Relaxed structures from a DFT study of C on B's site next to Si on B's site in BN (P63/mmc); at the measured lattice

They can include metastable forms, forms that only their symmetry keeps from distorting, and reference structures, such as a clean host or a free molecule. Many lattices were held, and may come from another functional. Learned potentials proposed many of the starting structures, and made any amorphous part.

A supercell with the defect (46 B, 1 C, 48 N and 1 Si atoms, charge +1, net moment 1 μB), relaxed in r2SCAN:
96
Lattice="7.512 0 6.661 -7.512 0 6.661 0 -8.6741 -6.661" pbc="T T T"
N -1.238 -7.953 -5.002
N 1.266 -7.955 -4.981
B 0.015 -7.235 -4.987
B -3.765 -7.938 -1.838
N -2.512 -7.219 -1.756
B -1.26 -7.94 -1.734
B 1.244 -7.94 -1.664
B 3.748 -7.942 -1.653
N -0.008 -7.218 -1.675
N 2.496 -7.218 -1.655
B -2.513 -5.772 -1.695
B -0.008 -5.772 -1.664
B 2.496 -5.772 -1.663
N -1.26 -5.05 -1.661
N 1.245 -5.048 -1.66
B -1.26 -3.604 -1.651
N -0.006 -2.88 -1.67
N 3.777 -7.95 1.629
N -3.745 -7.841 1.629
B 2.542 -7.218 1.647
B 5.029 -7.229 1.646
N -2.499 -1.449 1.648
N -1.218 -8.029 1.677
N 1.284 -7.948 1.659
B -5.018 -7.18 1.693
B -2.486 -7.208 1.693
B 0.04 -7.249 1.674
N -2.471 -5.781 1.73
N 0.009 -5.815 1.691
N 2.531 -5.779 1.668
N 5.029 -5.782 1.667
N -5.005 -5.75 1.727
B -3.738 -5.053 1.712
B -1.227 -5.06 1.71
B 1.264 -5.087 1.703
B 3.785 -5.053 1.678
B 6.288 -5.085 1.699
B -6.254 -5.042 1.708
N 1.248 -3.652 1.748
N -3.742 -3.612 1.678
N -1.241 -3.623 1.698
N 3.792 -3.594 1.71
B -2.49 -2.893 1.672
B 0.005 -2.903 1.726
B 2.487 -2.935 1.745
N -0.017 -1.456 1.731
N 2.426 -1.511 1.731
B -1.254 -0.725 1.677
B 1.219 -0.735 1.729
N -3.764 -0.71 4.718
B -5.017 -1.436 4.834
B -2.513 -1.435 4.837
B 1.244 -7.94 4.926
N 2.497 -7.219 4.901
B -3.764 -3.604 4.934
N -5.014 -2.879 4.914
N -2.512 -2.878 4.917
N -1.262 -0.712 4.919
B -1.26 -7.941 5
N -2.511 -7.218 5
N -0.006 -7.218 4.977
B -2.512 -5.772 4.997
B -0.008 -5.771 4.996
B 2.496 -5.772 4.965
N -3.763 -5.048 4.986
N -1.259 -5.048 5
N 1.245 -5.05 5.001
N 3.749 -5.05 4.983
B -6.267 -3.604 4.975
B -1.26 -3.603 4.973
B 1.245 -3.604 5.008
B 3.747 -3.604 5.009
N -0.008 -2.88 4.997
N 2.497 -2.881 5.015
N 5.001 -2.881 5.011
B -0.008 -1.435 4.971
B 2.497 -1.435 5.011
B 4.999 -1.435 5.017
N 1.243 -0.712 5.004
N 3.749 -0.712 5.018
N 6.254 -0.712 5
Si -3.752 -0.745 7.723
B 2.525 -2.887 8.334
N 2.514 -1.442 8.311
B 1.296 -0.7 8.337
B 3.773 -0.72 8.3
N 0.022 -5.788 8.35
N -1.209 -3.636 8.402
N 1.263 -3.593 8.358
B -2.432 -2.926 8.402
B 0.018 -2.899 8.382
N -2.313 -1.454 8.37
N 0.007 -1.413 8.383
C -1.174 -0.739 8.376
B -0.008 -1.436 11.639
N 1.246 -0.713 11.567

A supercell with the defect (46 B, 1 C, 48 N and 1 Si atoms, charge +1, net moment 1 μB), relaxed in HSE06:
96
Lattice="7.512 0 6.661 -7.512 0 6.661 0 -8.6741 -6.661" pbc="T T T"
N -1.238 -7.954 -4.998
N 1.265 -7.955 -4.984
B 0.015 -7.236 -4.987
B -3.764 -7.937 -1.824
B -1.26 -7.939 -1.73
B 1.245 -7.94 -1.667
B 3.748 -7.941 -1.656
N -2.512 -7.218 -1.748
N -0.008 -7.217 -1.676
N 2.497 -7.217 -1.659
B -2.513 -5.771 -1.695
B -0.008 -5.771 -1.667
B 2.496 -5.771 -1.666
N -1.26 -5.049 -1.664
N 1.245 -5.048 -1.663
N -0.007 -2.88 -1.673
N 3.777 -7.951 1.638
N -3.745 -7.84 1.631
N -1.218 -8.033 1.675
N 1.284 -7.949 1.663
B 0.039 -7.251 1.673
B -5.019 -7.18 1.69
B -2.485 -7.209 1.691
B 2.543 -7.219 1.652
B 5.029 -7.23 1.652
N -5.005 -5.75 1.722
N -2.471 -5.782 1.725
N 0.009 -5.817 1.689
N 2.531 -5.779 1.669
N 5.029 -5.782 1.668
B -3.738 -5.054 1.709
B -1.227 -5.061 1.707
B 1.263 -5.089 1.7
B 3.786 -5.053 1.677
B 6.288 -5.086 1.697
B -6.254 -5.043 1.704
N 1.247 -3.653 1.741
N -3.742 -3.613 1.68
N -1.241 -3.624 1.697
N 3.792 -3.594 1.704
B -2.49 -2.893 1.675
B 0.005 -2.904 1.722
B 2.486 -2.937 1.737
N -0.018 -1.457 1.727
N 2.423 -1.513 1.723
N -2.5 -1.45 1.655
B -1.255 -0.726 1.679
B 1.218 -0.736 1.724
N -3.764 -0.709 4.739
B -5.017 -1.435 4.848
B 1.244 -7.939 4.933
N 2.497 -7.218 4.911
B -3.764 -3.603 4.939
N -5.014 -2.878 4.921
N -2.512 -2.878 4.924
B -2.512 -1.434 4.851
N -1.261 -0.712 4.926
B -1.26 -7.94 5
N -2.511 -7.217 4.999
N -0.006 -7.217 4.978
B -2.512 -5.771 4.995
B -0.007 -5.771 4.994
B 2.496 -5.771 4.967
N -3.763 -5.047 4.985
N -1.259 -5.047 4.997
N 1.245 -5.049 4.998
N 3.749 -5.049 4.982
B -6.267 -3.603 4.975
B -1.26 -3.603 4.973
B 1.245 -3.604 5.003
B 3.748 -3.603 5.004
B 6.252 -3.604 5.006
N -0.008 -2.88 4.994
N 2.497 -2.88 5.01
N 5.001 -2.88 5.006
B -0.008 -1.435 4.97
B 2.497 -1.435 5.007
B 4.999 -1.434 5.013
N 1.244 -0.712 5.001
N 3.749 -0.712 5.014
N 6.254 -0.712 4.998
Si -3.751 -0.745 7.723
N 0.022 -5.789 8.348
B 2.524 -2.888 8.337
N 2.514 -1.443 8.318
B 1.295 -0.7 8.34
B 3.772 -0.721 8.309
N -1.209 -3.636 8.395
N 1.262 -3.593 8.357
B -2.431 -2.926 8.395
B 0.018 -2.899 8.378
N -2.309 -1.455 8.367
N 0.005 -1.412 8.381
C -1.173 -0.739 8.372
B -0.008 -1.435 11.64
N 1.246 -0.712 11.576

A supercell with the defect (46 B, 1 C, 48 N and 1 Si atoms, charge +1, net moment 1 μB), relaxed in PBEsol:
96
Lattice="7.512 0 6.661 -7.512 0 6.661 0 -8.6741 -6.661" pbc="T T T"
N -1.233 -7.956 -4.996
B 0.02 -7.238 -4.993
B -3.77 -7.93 -1.846
N -2.517 -7.213 -1.767
B -1.265 -7.935 -1.741
B 1.24 -7.936 -1.663
N -0.013 -7.214 -1.678
N 2.492 -7.213 -1.652
B -2.517 -5.767 -1.702
B -0.013 -5.767 -1.665
B 2.491 -5.768 -1.661
N -1.264 -5.045 -1.662
N 1.24 -5.044 -1.66
N -0.011 -2.876 -1.668
B 3.743 -7.937 -1.646
N -3.74 -7.847 1.531
N -6.241 -7.959 1.647
N 3.781 -7.954 1.64
B -5.011 -7.188 1.644
N -1.214 -8.033 1.663
N 1.288 -7.952 1.67
B 0.041 -7.254 1.678
B -2.478 -7.218 1.655
B 2.546 -7.222 1.657
B 5.034 -7.232 1.655
N -4.999 -5.758 1.719
N -2.467 -5.79 1.732
N 0.013 -5.819 1.703
N 2.535 -5.782 1.678
N 5.034 -5.785 1.675
B -3.732 -5.061 1.715
B -1.223 -5.066 1.726
B 1.267 -5.091 1.718
B 3.79 -5.056 1.685
B 6.293 -5.087 1.712
B -6.248 -5.047 1.716
N -3.736 -3.619 1.693
N -1.237 -3.627 1.719
N 3.796 -3.597 1.71
B -2.485 -2.897 1.691
B 0.01 -2.906 1.743
B 2.492 -2.938 1.741
N -2.495 -1.453 1.666
N -0.011 -1.459 1.739
N 2.432 -1.514 1.694
B -1.249 -0.728 1.688
B 1.226 -0.737 1.707
N 1.252 -3.655 1.764
N -3.77 -0.704 4.727
B -5.024 -1.432 4.835
B -2.516 -1.431 4.842
B 1.238 -7.935 4.922
N 2.492 -7.213 4.892
B -3.769 -3.6 4.934
N -5.019 -2.874 4.914
N -2.516 -2.874 4.916
N -1.266 -0.708 4.917
B -1.265 -7.936 5.004
N -2.516 -7.213 5.007
N -0.012 -7.213 4.976
B -2.517 -5.767 4.999
B -0.013 -5.767 4.995
B 2.491 -5.766 4.959
N -3.768 -5.043 4.987
N -1.264 -5.044 5
N 1.24 -5.045 4.998
N 3.744 -5.045 4.978
B -6.273 -3.6 4.975
B -1.264 -3.599 4.972
B 1.24 -3.6 5.008
B 3.743 -3.6 5.01
B 6.247 -3.6 5.011
N -0.012 -2.876 4.996
N 2.492 -2.877 5.017
N 4.996 -2.876 5.015
B -0.012 -1.431 4.969
B 2.492 -1.431 5.015
B 4.994 -1.43 5.023
N 1.239 -0.708 5.004
N 3.744 -0.708 5.025
N 6.249 -0.708 5.004
Si -3.741 -0.771 7.643
N 2.52 -1.448 8.328
B 3.777 -0.724 8.315
N 0.027 -5.792 8.355
N -1.205 -3.638 8.42
N 1.269 -3.598 8.376
B -2.43 -2.925 8.403
B 0.024 -2.9 8.4
B 2.53 -2.892 8.351
N -2.31 -1.457 8.354
N 0.012 -1.417 8.396
C -1.171 -0.742 8.373
B 1.299 -0.706 8.351
B -0.013 -1.431 11.64
N 1.24 -0.708 11.566

A supercell with the defect (46 B, 1 C, 48 N and 1 Si atoms, charge +1, net moment 1 μB), relaxed in RPBE:
96
Lattice="7.512 0 6.661 -7.512 0 6.661 0 -8.6741 -6.661" pbc="T T T"
N -1.234 -7.957 -5.01
B 0.019 -7.24 -4.999
B -3.768 -7.929 -1.847
N -2.515 -7.212 -1.763
B -1.263 -7.934 -1.735
B 1.241 -7.935 -1.662
B 3.744 -7.937 -1.655
N -0.012 -7.212 -1.671
N 2.493 -7.212 -1.656
B -2.516 -5.766 -1.691
B -0.011 -5.766 -1.653
B 2.493 -5.767 -1.656
N -0.009 -2.875 -1.65
N -1.263 -5.044 -1.646
N 1.242 -5.043 -1.645
B -1.263 -3.599 -1.635
N -3.741 -7.849 1.523
N 1.287 -7.953 1.65
N 3.78 -7.955 1.615
B -5.012 -7.19 1.642
B -2.482 -7.218 1.647
B 2.545 -7.223 1.637
B 5.032 -7.233 1.637
N -2.496 -1.454 1.641
N -6.242 -7.96 1.65
N -1.216 -8.031 1.655
B 0.041 -7.253 1.664
N -5 -5.759 1.716
N -2.469 -5.79 1.725
N 0.012 -5.819 1.692
N 2.533 -5.783 1.665
N 5.032 -5.786 1.663
B -3.734 -5.062 1.706
B -1.225 -5.067 1.715
B 1.266 -5.091 1.709
B 3.788 -5.057 1.678
B 6.291 -5.088 1.704
B -6.249 -5.049 1.709
N -3.738 -3.619 1.677
N -1.238 -3.628 1.706
N 3.794 -3.598 1.716
B -2.486 -2.898 1.673
B 0.009 -2.907 1.738
N -0.013 -1.46 1.737
N 2.434 -1.512 1.733
B -1.25 -0.73 1.673
B 1.225 -0.738 1.72
N 1.251 -3.656 1.766
B 2.491 -2.938 1.756
N -3.768 -0.703 4.712
B -5.021 -1.431 4.841
B -2.515 -1.43 4.846
B 1.24 -7.934 4.929
N 2.493 -7.212 4.896
B -3.767 -3.599 4.947
N -5.018 -2.873 4.927
N -2.515 -2.873 4.93
N -1.265 -0.706 4.925
B -1.264 -7.935 5.004
N -2.514 -7.212 5.001
N -0.01 -7.212 4.983
B -2.515 -5.767 5.005
B -0.011 -5.766 5.008
B 2.493 -5.766 4.971
N -3.766 -5.042 4.996
N -1.263 -5.043 5.016
N 1.242 -5.044 5.016
N 3.746 -5.044 4.991
B -6.271 -3.598 4.992
B -1.263 -3.598 4.99
B 1.241 -3.599 5.024
B 3.744 -3.599 5.02
N -0.011 -2.875 5.017
N 2.493 -2.876 5.027
N 4.998 -2.876 5.022
B -0.011 -1.43 4.982
B 2.494 -1.43 5.015
B 4.996 -1.429 5.022
N 1.24 -0.707 5.009
N 3.746 -0.707 5.015
N 6.251 -0.707 5.008
Si -3.75 -0.779 7.653
N 0.025 -5.793 8.349
B 2.529 -2.893 8.333
N 2.518 -1.448 8.304
B 1.298 -0.706 8.331
B 3.776 -0.725 8.289
N -1.207 -3.639 8.417
N 1.267 -3.599 8.366
B -2.431 -2.927 8.408
B 0.022 -2.902 8.391
N -2.316 -1.457 8.363
N 0.011 -1.419 8.385
C -1.173 -0.742 8.367
N 1.243 -0.707 11.575
B -0.011 -1.43 11.652
